DFT results

Q: What does PBEsol give for the (10-11) surface of LaGa2Si2 in P-3m1 (13.0 Å film)?
A: The γ_surf is 0.85 J m⁻².

Q: What does MACE-MPA-0 (machine-learned potential) give for Cu_Cr (site 3 of 3) in Cr5MnRh6 in #65 (1 of 15 replaced) (remark: not the ground state)?
A: The substitution energy is 0.08 eV.